When NiAlGe (space group F-43m) (at 4 GPa) is calculated with N12, the volume is 14 Å³/atom.

When Cd2HgSeTe2 (space group Imm2, No. 44) is calculated with r²SCAN (remark: doubtful: two programs disagree under PBEsol), the mean lattice thermal conductivity at 300 K is 1.093 W/(m K) and the mean lattice thermal conductivity at 300 K with a single isotope of each element is 1.097 W/(m K).

When Ru2NiGa (space group P4/mmm) is calculated with PBEsol, the density of states within about 0.2 eV of the Fermi level is 0.960 states/eV per atom, the mean Fermi velocity is 3.573 10⁵ m/s, the shear modulus (Hill average) is 111.3 GPa, the Young's modulus (Hill average) is 291.6 GPa, the elastic constant C11 is 452.3 GPa and the elastic constant C12 is 93.88 GPa.

When Cd2InPN4 (space group Pmn21) is calculated with r²SCAN+D4, the calculated smallest direct gap is 0.618 eV.